According to DFT-PBEsol, a neutral Cd vacancy in CdZnO2 (P4/mmm) (32-atom cell, from the pure elements) has a formation energy of 3.33 eV.
According to PET-OMat-S (machine-learned potential), a neutral Cuᵢ center in C₃MoSi₂ (P3m1) (24-atom cell, from the pure elements) has a formation energy of 2.80 eV.